First-principles data

crystal & symmetry & measured & method & remark & result \\
\hline
AgCuAl$_{2}$Te$_{4}$ & I-42m, tetragonal & - & r2SCAN+rVV10 & - & linear pressure coefficient of E$_{g}$ 67.2 meV/GPa; theoretical volume deformation potential of the band gap a$_{V}$ -3.71 eV; theoretical dE_g^dir/d ln V -3.71 eV; modulus of hydrostatic compression 55.2 GPa \\
Ba$_{3}$Te$_{2}$F$_{2}$ & C2/m, monoclinic & - & r2SCAN+rVV10 & - & linear pressure coefficient of E$_{g}$ -51.8 meV/GPa; theoretical volume deformation potential of the band gap a$_{V}$ 1.98 eV; theoretical dE_g^dir/d ln V 0.92 eV; modulus of hydrostatic compression 38.1 GPa \\
Ba$_{2}$GdMoO$_{6}$ & C2/m, monoclinic & - & r2SCAN+U & - & linear pressure coefficient of E$_{g}$ -10.7 meV/GPa; theoretical volume deformation potential of the band gap a$_{V}$ 1.48 eV; theoretical dE_g^dir/d ln V 0.78 eV; logarithmic volume derivative of the magnetic moment 0.07; modulus of hydrostatic compression 139 GPa \\
C4H8CuF2N2O2 & P21/c & - & r2SCAN+rVV10 & - & linear pressure coefficient of E$_{g}$ -144 meV/GPa; theoretical volume deformation potential of the band gap a$_{V}$ 2.23 eV; logarithmic volume derivative of the magnetic moment 0.11; modulus of hydrostatic compression 15.5 GPa \\
C$_{10}$H$_{10}$N$_{2}$O$_{4}$ & P2$_{1}$/c, monoclinic & - & r2SCAN+rVV10 & - & linear pressure coefficient of E$_{g}$ -116 meV/GPa; theoretical volume deformation potential of the band gap a$_{V}$ 1.24 eV; theoretical dE_g^dir/d ln V 1.25 eV; modulus of hydrostatic compression 10.7 GPa \\
BaSrCaMgSi$_{2}$O$_{8}$ & P3m1, trigonal & - & r2SCAN meta-GGA & - & linear pressure coefficient of E$_{g}$ 59.6 meV/GPa; theoretical volume deformation potential of the band gap a$_{V}$ -6.68 eV; theoretical dE_g^dir/d ln V -5.79 eV; modulus of hydrostatic compression 112 GPa \\
pyrochlore Y$_{2}$Pt$_{2}$O$_{7}$ & - & - & r2SCAN meta-GGA & - & linear pressure coefficient of E$_{g}$ 14.4 meV/GPa; theoretical volume deformation potential of the band gap a$_{V}$ -3.06 eV; theoretical dE_g^dir/d ln V -3.83 eV; modulus of hydrostatic compression 212 GPa \\
Cs$_{4}$SrSn$_{3}$Se$_{9}$ & R3, rhombohedral & - & r2SCAN+rVV10 & - & linear pressure coefficient of E$_{g}$ 41.3 meV/GPa; theoretical volume deformation potential of the band gap a$_{V}$ -0.83 eV; theoretical dE_g^dir/d ln V -0.84 eV; modulus of hydrostatic compression 20.0 GPa \\
MnSeO$_{3}$ & P2$_{1}$/c, monoclinic & - & r2SCAN+U & - & linear pressure coefficient of E$_{g}$ -26.0 meV/GPa; theoretical volume deformation potential of the band gap a$_{V}$ 0.79 eV; theoretical dE_g^dir/d ln V 1.94 eV; logarithmic volume derivative of the magnetic moment 0.03; modulus of hydrostatic compression 30.4 GPa \\
YAg$_{2}$InO$_{4}$ & P-3m1, trigonal & - & r2SCAN meta-GGA & - & linear pressure coefficient of E$_{g}$ 24.0 meV/GPa; theoretical volume deformation potential of the band gap a$_{V}$ -2.78 eV; theoretical dE_g^dir/d ln V -4.76 eV; modulus of hydrostatic compression 116 GPa \\
CH$_{7}$CuN$_{9}$ & C2/c, monoclinic & - & r2SCAN+rVV10 & - & linear pressure coefficient of E$_{g}$ -72.4 meV/GPa; theoretical volume deformation potential of the band gap a$_{V}$ 1.72 eV; theoretical dE_g^dir/d ln V 1.46 eV; logarithmic volume derivative of the magnetic moment 0.03; modulus of hydrostatic compression 23.7 GPa \\
YGaO$_{3}$ & R-3c, rhombohedral & - & r2SCAN meta-GGA & - & linear pressure coefficient of E$_{g}$ 61.1 meV/GPa; theoretical volume deformation potential of the band gap a$_{V}$ -11.9 eV; theoretical dE_g^dir/d ln V -11.9 eV; modulus of hydrostatic compression 195 GPa \\
ZnHfN$_{2}$ & I-42d, tetragonal & - & r2SCAN meta-GGA & - & linear pressure coefficient of E$_{g}$ -8.6 meV/GPa; theoretical volume deformation potential of the band gap a$_{V}$ 1.32 eV; theoretical dE_g^dir/d ln V 1.22 eV; modulus of hydrostatic compression 154 GPa \\
Ba3AgSbO6 & R-3c & - & r2SCAN meta-GGA & - & linear pressure coefficient of E$_{g}$ 37.0 meV/GPa; theoretical volume deformation potential of the band gap a$_{V}$ -3.50 eV; theoretical dE_g^dir/d ln V -3.52 eV; modulus of hydrostatic compression 94.8 GPa \\
RbCeTeSe & R3m, rhombohedral & - & r2SCAN+rVV10 & - & linear pressure coefficient of E$_{g}$ -14.2 meV/GPa; theoretical volume deformation potential of the band gap a$_{V}$ 0.46 eV; theoretical dE_g^dir/d ln V 0.45 eV; logarithmic volume derivative of the magnetic moment 0.09; modulus of hydrostatic compression 32.4 GPa \\
MnZrO$_{4}$ & P2/c, monoclinic & - & r2SCAN+U & - & linear pressure coefficient of E$_{g}$ 6.0 meV/GPa; theoretical volume deformation potential of the band gap a$_{V}$ -1.11 eV; theoretical dE_g^dir/d ln V -2.13 eV; logarithmic volume derivative of the magnetic moment 0.38; modulus of hydrostatic compression 184 GPa \\
Cs$_{2}$Be$_{2}$S$_{3}$ & C2/c, monoclinic & - & r2SCAN+rVV10 & - & linear pressure coefficient of E$_{g}$ -70.8 meV/GPa; theoretical volume deformation potential of the band gap a$_{V}$ 1.36 eV; theoretical dE_g^dir/d ln V 0.54 eV; modulus of hydrostatic compression 19.3 GPa \\
Li$_{2}$Mg[B$_{6}$O$_{7}$(OH)$_{6}$]$_{2}$·2H$_{2}$O & P-1, triclinic & - & r2SCAN+rVV10 & - & linear pressure coefficient of E$_{g}$ 148 meV/GPa; theoretical volume deformation potential of the band gap a$_{V}$ -4.01 eV; theoretical dE_g^dir/d ln V -4.64 eV; modulus of hydrostatic compression 27.0 GPa \\
Cd4ZnO5 & R3m & - & r2SCAN meta-GGA & - & linear pressure coefficient of E$_{g}$ -6.5 meV/GPa; theoretical volume deformation potential of the band gap a$_{V}$ 0.71 eV; theoretical dE_g^dir/d ln V 0.71 eV; modulus of hydrostatic compression 109 GPa \\
RbY$_{2}$CuS$_{4}$ & Cmcm, orthorhombic & - & r2SCAN meta-GGA & - & linear pressure coefficient of E$_{g}$ -36.7 meV/GPa; theoretical volume deformation potential of the band gap a$_{V}$ 2.13 eV; theoretical dE_g^dir/d ln V 1.69 eV; modulus of hydrostatic compression 58.1 GPa \\
NaSi3BO8 & P-1 & bulk modulus = 69 GPa (reedmergnerite, single crystal, high-pressure X-ray diffraction) & r2SCAN meta-GGA & - & linear pressure coefficient of E$_{g}$ 89.4 meV/GPa; theoretical volume deformation potential of the band gap a$_{V}$ -6.30 eV; theoretical dE_g^dir/d ln V -6.60 eV; modulus of hydrostatic compression 70.4 GPa \\
Tl$_{2}$BaCr$_{2}$O$_{8}$ & R-3m, rhombohedral & - & r2SCAN meta-GGA & - & linear pressure coefficient of E$_{g}$ -138 meV/GPa; theoretical volume deformation potential of the band gap a$_{V}$ 5.96 eV; theoretical dE_g^dir/d ln V 5.71 eV; modulus of hydrostatic compression 43.1 GPa \\
C3BiH9 & P-1 & - & r2SCAN+rVV10 & - & linear pressure coefficient of E$_{g}$ -146 meV/GPa; theoretical volume deformation potential of the band gap a$_{V}$ 1.19 eV; theoretical dE_g^dir/d ln V 0.87 eV; modulus of hydrostatic compression 8.1 GPa \\
CsNaHgS$_{2}$ & Cmme, orthorhombic & - & r2SCAN+rVV10 & - & linear pressure coefficient of E$_{g}$ 79.1 meV/GPa; theoretical volume deformation potential of the band gap a$_{V}$ -1.56 eV; theoretical dE_g^dir/d ln V -1.78 eV; modulus of hydrostatic compression 19.7 GPa \\
Dy$_{2}$HfS$_{5}$ & Pnma, orthorhombic & - & r2SCAN meta-GGA & 4f levels left out & linear pressure coefficient of E$_{g}$ -18.1 meV/GPa; theoretical volume deformation potential of the band gap a$_{V}$ 1.69 eV; theoretical dE_g^dir/d ln V 1.69 eV; modulus of hydrostatic compression 93.1 GPa \\
Tl2Mn(SO4)2·6H2O & P21/c & - & r2SCAN+U+rVV10 & - & linear pressure coefficient of E$_{g}$ -18.9 meV/GPa; theoretical volume deformation potential of the band gap a$_{V}$ 0.56 eV; theoretical dE_g^dir/d ln V 0.46 eV; logarithmic volume derivative of the magnetic moment 0.00; modulus of hydrostatic compression 29.8 GPa \\
KAuI$_{4}$ & P2$_{1}$/c, monoclinic & - & r2SCAN+rVV10 & - & linear pressure coefficient of E$_{g}$ -33.9 meV/GPa; theoretical volume deformation potential of the band gap a$_{V}$ 0.49 eV; theoretical dE_g^dir/d ln V 0.16 eV; modulus of hydrostatic compression 14.6 GPa \\
InRuF$_{6}$ & C2/m, monoclinic & - & r2SCAN+rVV10 & - & linear pressure coefficient of E$_{g}$ -8.7 meV/GPa; theoretical volume deformation potential of the band gap a$_{V}$ 0.34 eV; theoretical dE_g^dir/d ln V 0.19 eV; logarithmic volume derivative of the magnetic moment 0.11; modulus of hydrostatic compression 39.7 GPa \\
GaNbF$_{6}$ & R-3, rhombohedral & - & r2SCAN meta-GGA & - & linear pressure coefficient of E$_{g}$ -299 meV/GPa; theoretical volume deformation potential of the band gap a$_{V}$ 2.41 eV; theoretical dE_g^dir/d ln V 2.41 eV; modulus of hydrostatic compression 8.1 GPa \\
C$_{18}$H$_{14}$F$_{4}$N$_{2}$O$_{2}$ & P-1, triclinic & - & r2SCAN+rVV10 & - & linear pressure coefficient of E$_{g}$ 9.4 meV/GPa; theoretical volume deformation potential of the band gap a$_{V}$ -0.13 eV; theoretical dE_g^dir/d ln V 0.06 eV; modulus of hydrostatic compression 13.9 GPa \\
Sr(VO)$_{2}$(AsO$_{4}$)$_{2}$ & P2$_{1}$2$_{1}$2$_{1}$, orthorhombic & - & r2SCAN+U & - & linear pressure coefficient of E$_{g}$ -15.5 meV/GPa; theoretical volume deformation potential of the band gap a$_{V}$ 1.34 eV; theoretical dE_g^dir/d ln V 1.34 eV; logarithmic volume derivative of the magnetic moment 0.41; modulus of hydrostatic compression 86.5 GPa \\
Sr$_{2}$RuH$_{6}$ & Fm-3m, cubic & - & r2SCAN meta-GGA & - & linear pressure coefficient of E$_{g}$ 14.6 meV/GPa; theoretical volume deformation potential of the band gap a$_{V}$ -0.77 eV; theoretical dE_g^dir/d ln V -1.33 eV; modulus of hydrostatic compression 52.6 GPa \\